First-principles data

DD-RSH-CAM predicts that aluminum at an interstitial site in silicon carbodiimide nitride [Aea2] (remark: a lower state may be missing; this method missed its lab check) has a (+/0) donor level above the valence band of 3.48 eV, a (+/0) donor level below the conduction band of 3.99 eV, a (0/−) acceptor level above the valence band of 4.16 eV and a (0/−) acceptor level below the conduction band of 3.31 eV.
transition-state theory on r2SCAN+rVV10 predicts that HfCl4 adsorbed on a full inhibitor layer of 2,2,6,6-tetramethyl-3,5-heptanedione (enol) (bound by Hthd → C11H19O2* + ½ H2; 1.9 per nm²), less one molecule per cell, on clean ruthenium (0001) surface (1.57 nm² supercell) (remark: not checked against measurements; with estimated vibrations) has an Arrhenius activation energy of molecular desorption at 250 °C of 2.98 eV, a log10 of the desorption prefactor of the molecularly adsorbed species in s⁻¹ at 250 °C of 17.6, a log10 of the rate coefficient for molecular desorption in s⁻¹ at 150 °C of -17.9, a log10 of the rate coefficient for molecular desorption in s⁻¹ at 250 °C of -11.1 and a log10 of the rate coefficient for molecular desorption in s⁻¹ at 350 °C of -6.5.